DFT results

W2SiO6 (#8) by r²SCAN+rVV10 → energy of formation -2.39 eV/atom